{"compound": "Te4TiV", "space_group": "P2/m, monoclinic", "system": "isolated sheet, 2 layers thick", "method": "LDA", "total magnetic moment per atom [Bohr magnetons per atom]": 0.15}